First-principles data

r²SCAN+rVV10 predicts that monoclinic (P21/c) Hf0.5Zr0.5O2 with Y on 6.25% of the cation sites and Ta on 6.25% of the cation sites (clamped to the polar phase's (001) plane at -2% biaxial strain, in its own lowest orientation, one quasi-random Hf14Zr14Y2Ta2O64 cell) has an effective number of nearest neighbors of Ta of 6.5, a mean bond length of tantalum atoms of 2.028 angstrom, an effective number of nearest neighbors of O of 3.4 and a mean bond length of oxygen atoms of 2.113 angstrom. HSE06 on r²SCAN geometries gives an O atom (bonded to 1 In and 3 Zn; 3.20 Å from the defect) at interstitial H (charge -1; as a hydroxyl; nearest metals Zn at 2.5 Å, Zn at 2.6 Å, Ga at 2.9 Å, In at 3.4 Å and Ga at 3.5 Å) in amorphous In-Ga-Zn oxide (In:Ga:Zn = 1:1:2) (remark: such values missed their lab check; a learned potential made the glass; metals trap two of the electrons, and in HSE06 such forms are almost never as stable as charge +1) a ¹⁷O NMR quadrupolar coupling parameter C_Q of -2.87 MHz. rev-vdW-DF2//r²SCAN+rVV10 gives the etch step (*O)3SiF + HCl(g) → (*O)2SiClF + *OH (HCl breaking the Si-O back bond) on non-crystalline SiO2 with free OH at an areal density of 1.4 nm⁻² (fourfold-coordinated Si, initially 1.58 Å from F and 1.62/1.64/1.66 Å from its O neighbors, 1.66 Å bond dissociates, 1.45 nm² simulation cell) (remark: not checked against measurements; one patch of a glass that a learned potential made; one site of one small amorphous model; the surface is metastable, as it has a lower form) an E_ads = E(surface + reactant) − E(surface) − E(reactant) of -0.30 eV, a ΔE (separated reactants → product) of -0.93 eV and an energy change on forming the product from the separated reactants at the most favourable site identified of -1.07 eV. transition-state theory on RPBE//r²SCAN+rVV10 predicts that the etch step CCl4(g) → CCl (on 1 Ir) + Cl (on 1 Ir) + 2 Cl (each on 3 Ir) (CCl4 breaking its C-Cl bond) on bare Ir(111) surface (1.02 nm² supercell) (remark: not checked against measurements; a structure isn't fully relaxed) has a log10 of the pseudo-first-order rate constant in s⁻¹ per free site, from the gas at 1 Torr and 600 °C of -4.3. CCSD(T)//ωB97X-D3(BJ) gives the gas-phase dissociative electron attachment e⁻ + SnH(OH)3 → SnH(OH)2⁻ + OH (remark: not checked against measurements) a thermodynamic threshold energy at 0 K of 1.58 eV. scalar-relativistic MP2 gives an isolated pair of neutral B and Ag atoms (lowest electronic state found, head-on collision, by centre-of-mass energy) (remark: not checked against measurements) a classical turning point at 1 eV of 1.477 angstrom, a classical turning point at 3 eV of 1.392 angstrom, a classical turning point at 10 eV of 1.225 angstrom, a classical turning point at 30 eV of 1.023 angstrom, a classical turning point at 100 eV of 0.796 angstrom and a classical turning point at 300 eV of 0.597 angstrom. rev-vdW-DF2//r²SCAN+rVV10 predicts that the reaction [C5H5N]* + Ru(tmm)(CO)3 → [C5H5N]Ru(tmm)(CO)2* + CO (Ru(tmm)(CO)3 = tricarbonyl(trimethylenemethane)ruthenium) at a full inhibitor layer of pyridine (bound by pyridine → pyridine*; 2.5 per nm²) on bare Ru(0001) (1.57 nm² cell) (remark: not checked against measurements) has a reaction energy from the separated reactants to the adsorbed products of 0.61 eV and an overall reaction energy, separated reactants to separated products of 0.74 eV. r²SCAN+rVV10 predicts that substitutional P on the S site in freestanding 1T-PtS2 monolayer (remark: not checked against measurements) has a formation energy when neutral (from black P and α-S) of 1.13 eV. r²SCAN+rVV10//rev-vdW-DF2 predicts that Nb3B4 in Immm (remark: not checked against measurements) has an enthalpy of formation of -0.85 eV per atom. PBEsol on rescaled r²SCAN geometries gives a free-standing 0.46 nm thick (111) film of Mo in Im-3m (5 atomic layers, 300 K, current along [10-1]) (remark: not checked against measurements; very sensitive to the Fermi level) a ballistic conductance per unit width G/W of 1.76 G₀/nm, a Sharvin conductance per unit area of 0.302 ×10¹⁵ S/m², an area-normalized ballistic conductance relative to bulk of 0.244 and a relative conductivity σ/σ_bulk (constant-τ approximation, same τ for both) of 0.0861. RPBE on rescaled rev-vdW-DF2 geometries gives Ti in place of one Pd atom 1.9 Å below the Pd(100) surface (remark: the same calculation in rev-vdW-DF2 missed its lab check on pure metals) a substitutional energy of Ti at the Pd site (μ_Ti and μ_Pd from the pure solids) of -3.39 eV and a segregation energy ΔE_seg referenced to a like site 3.9 Å beneath the surface (negative values favour this site) of -0.17 eV. RPBE//r²SCAN+rVV10 gives the removal of one surface atom as CuBr2(g) on clean Cu(111) surface after uptake of 6.1 Br atoms/nm² (0.66 nm² supercell) (remark: not checked against measurements; an upper bound) an E_removal (easiest site found, any ligands from the surface) of 2.90 eV. CCSD(T)//ωB97X-D3(BJ) gives the gas-phase ion-pair formation e⁻ + SiMe2Br2 → SiMeBr2⁺ + CH3⁻ + e⁻ (remark: not checked against measurements) a thermodynamic threshold energy at 0 K of 11.00 eV. HSE06-D3(BJ)//r²SCAN+rVV10 predicts that the reaction C3H8(g) → CH(CH3)2* + H* (dissociative adsorption) at two neighbouring top atoms (bare Si and bare Si) on otherwise hydrogen-covered 4H-SiC(0001) (0.98 nm² supercell) (remark: not checked against measurements; its electronic state is in doubt) has an adsorption energy before reaction, E(adsorbed) − E(separated) of -0.32 eV and a reaction energy ΔE, separated reactants → product of -2.64 eV. a collision-limit estimate on PBE0-D3(BJ) predicts that the gas-phase reaction Si(CF3)Cl3 → Si(CF3)Cl2 + Cl (remark: not checked against measurements) has a log10 of an upper bound on the high-pressure rate constant in s⁻¹ at 200 °C of -31.8, a log10 of an upper bound on the high-pressure rate constant in s⁻¹ at 300 °C of -23.2 and a log10 of an upper bound on the high-pressure rate constant in s⁻¹ at 400 °C of -17.1. PBEsol on HSE06 geometries predicts that phosphorus substituting for nitrogen in β-Si3N4 (charge +1, spin 1/2, on the N site with 3 Si at a mean 1.73 Å, about C3h symmetry, nucleus: Si with 4 N at 1.72 to 1.74 Å, 3.97 Å from the atom with the most spin, mean of 6 alike) (remark: this charge is never the stable one; the isotropic part lacks core polarization) has an A_iso(²⁹Si) of -0.56 MHz and an A_dip(²⁹Si) (A∥ = A_iso + 2A_dip) of -0.20 MHz. r²SCAN+rVV10 predicts that wurtzite Al0.75Sc0.25N with Zr on 12.5% of the cation sites and compensating vacancies on 4.17% of the cation sites (stress-free, one quasi-random Al28Sc12Zr6N48 cell) (remark: this method missed its lab check) has a k_t² of 22.1 %. PBE0-D3(BJ) predicts that the gas-phase reaction AuMe3(thf) → AuMe3 + THF (thf: tetrahydrofuran) (remark: this method missed its lab check) has a bond dissociation energy at 298 K (as an enthalpy) of 73.9 kJ/mol and an entropy change of the reaction at 298 K and 1 bar of 170 J/(mol K). optB88-vdW//rev-vdW-DF2 predicts that the (103) surface of Al3Ta in I4/mmm (outer planes as cut: Al/Al/Al/Ta at depths of 0.0/0.6/1.1/1.7 Å, axes: 3.8 × 3.8 × 8.6 Å) (remark: not checked against measurements) has a specific surface energy (at mid-range chemical potentials) of 1.63 J/m². ωB97M-V/SMD//B3LYP-D4 with no outer waters and a literature proton hydration energy gives the aqueous half-reaction [TiO(H2O)5]²⁺ + e⁻ ⇌ [Ti(OH)2(H2O)4]⁺ (remark: this method missed its lab check; the method's mean absolute error on like measurements is 0.49 V) an E° vs SHE of 0.24 V. PBEsol gives Cl at the Σ5 (001) twist grain boundary in fcc Rh (1 solute atom per 0.72 nm²) (remark: only its sign in r2SCAN was checked against measurements) a Rice-Wang ΔW_sep per solute, no solute migration to a better surface site after cleavage (< 0 embrittling) of -3.07 eV. HSE06 on r²SCAN geometries gives Si (Fd-3m) substitutionally doped with 1.5×10²¹ cm⁻³ Ga (3.12 at.%) (neutral dopants in a periodic supercell, undoped r2SCAN lattice parameters, without SOC) (remark: not checked against measurements) a height of the valence-band maximum (VBM) above the Fermi energy of 0.365 eV and an EC − EF of 1.379 eV. r2SCAN gives an O atom (bonded to 1 In, 1 Ga and 1 Zn; 3.16 Å from the defect) at an O vacancy holding one H (charge +1; as H on metal; the missing O was bonded to 1 In and 2 Ga; nearest metals In at 2.0 Å, Ga at 2.7 Å, Ga at 2.9 Å, Zn at 3.2 Å and Zn at 3.3 Å) in amorphous InGaZnO4 of low density (4.75 g/cm³) (remark: not checked against measurements; a learned potential made the glass; includes a lasting rearrangement of the glass; without the cell's charged background, about 0.2 eV higher per unit of positive charge; with the core hole its sign may differ) an initial-state O 1s core-level shift (CLS) from the mean O binding energy in the defect-free film of -0.31 eV and a change in the atom's initial-state O 1s binding energy on introducing the defect of -0.02 eV. PBEsol ΔSCF on r²SCAN+rVV10 geometries predicts that a surface F atom (bonded to Ga of the adsorbate; 1.1 Å below the adsorbate-free surface's top heavy atom) beside reacted GaEt3 (split into C4H10FGa (with F from the slab, with no bond to the surface) and C2H5 (on Si)) on F-terminated Si(100)-(2×1) (one F per dimer atom) (areal coverage of 0.85 per square nanometer) (remark: its lab check passed, but had no case like this; other products may be lower) has a F 1s core-level binding energy (CLBE, from the surface's pre-adsorption vacuum level, aligned to one measured peak) of 689.91 eV.